Computed values

crystal	case	functional	remark	result
bare Ge(100) in the p(2×2) buckled-dimer reconstruction	surface Ge atom (bonded to 3 Ge, and to F of the adsorbate; 0.6 Å below the adsorbate-free surface's top heavy atom) beside reacted XeF2 (split into Xe (with no bond to the surface) and 2 × F (on Ge)), adsorbed at an areal density of 0.78/nm²	r²SCAN on r²SCAN+rVV10 geometries	other products may be lower	ground-state Bader charge of Ge 0.66 e; final-state Bader charge of Ge, including the core-hole charge 0.43 e
tetragonal GeO2	N_O–V_O, net charge +1 e	r2SCAN meta-GGA	-	q_Bader(Ge) averaged over 2 atoms 1.6 Å from the defect center 2.41 e; q_Bader(O) averaged over 4 atoms 2.4 Å from the defect center -1.29 e; Ge Bader charge (one atom, 3.1 Å from the defect center) 2.52 e; q_Bader(O) averaged over 2 atoms 3.3 Å from the defect center -1.30 e; Ge Bader charge (one atom, 3.3 Å from the defect center) 2.50 e; q_Bader(O) averaged over 4 atoms 3.5 Å from the defect center -1.27 e